First-principles data

r2SCAN predicts that monoclinic Ta15C13 (tantalum carbide) in C2/m has a bulk modulus K of 295 GPa.